First-principles data

Task: estimate the DFT-HSE06 result for monoclinic As$_5$Li$_{11}$Si$_6$Te$_{22}$ (C2).
Answer: calculated direct band gap 0.99 eV

Task: estimate the DFT-HSE06 result for orthorhombic ClCuTe (Cmcm).
Answer: calculated direct band gap 0.46 eV
As measured, ClCuTe (I41/amd) has an optical gap of 1.4 eV (single crystal, 298 K, spectral reflectance).

Task: estimate the DFT-HSE06 result for monoclinic BS$_2$ (P2$_1$/c).
Answer: calculated direct band gap 3.49 eV

Task: estimate the DFT-HSE06 result for hexagonal BrHg$_2$N (P6$_3$/mmc).
Answer: calculated direct band gap 2.47 eV

Task: estimate the DFT-HSE06 result for PON (I212121).
Answer: calculated direct band gap 7.28 eV

Q: What does DFT-r2SCAN give for orthorhombic Hf$_2$O$_6$RaSr (Cmmm)?
A: The calculated direct band gap is 4.38 eV.

Task: estimate the DFT-HSE06 result for cubic FK$_4$NbSe$_4$ (P-43m).
Answer: calculated direct band gap 3.17 eV

Task: estimate the r2SCAN+rVV10 result for tetragonal CdIn$_2$Te$_4$ (I-42m).
Answer: calculated direct band gap 1.01 eV
Experimentally, CdIn2Te4 (I-4) has a smallest direct gap of 1.25 eV.